Calculated properties

Task: estimate the DFT-HSE06 result for CaCrSiO<sub>5</sub> in #15.
Answer: computed E<sub>g</sub>^dir 1.98 eV

Task: estimate the DFT-HSE06 result for Mn2GaO4 in P4122.
Answer: computed E<sub>g</sub>^dir 2.83 eV